Simulation summary

Hf2In (P63/mmc), (21-30) surface by r²SCAN -> surface energy 1.64 J/m^2
ZrSe (I4_1md) by r²SCAN -> calculated density 7.02 g/cm3, E_compound − E_competing phases 18 meV/atom, atomization energy per atom 5.65 eV per atom, N(EF) 0.01 per eV per atom
SiB39P40 (P-4) by r2SCAN+rVV10 -> calculated density 2.98 g/cm3, E_compound − E_competing phases 24 meV/atom, atomization energy per atom 5.37 eV per atom, N(EF) 0.07 per eV per atom
Zr4TiGe3(100) surface (I4/mcm) by r²SCAN -> surface energy 1.93 J/m^2
LuIn3O6 (R32) by the study of doping limits (r2SCAN, against HSE06's band edges) -> lowest Fermi level attainable by p-type doping, referenced to the VBM 0.94 eV, n-type Fermi-level pinning position below the conduction band edge -1.56 eV
Ba4Sr3O2(O2)5 (I4/mmm) by HSE -> enthalpy of formation -2.06 eV per atom
Zn15PdHf16O48 (P1) by HSE -> calculated density 8.39 g/cm3
Y2ScTiGe2 (Pccm) by r²SCAN -> calculated density 5.20 g/cm3, E_compound − E_competing phases 25 meV/atom, atomization energy per atom 4.93 eV per atom, N(EF) 0.47 per eV per atom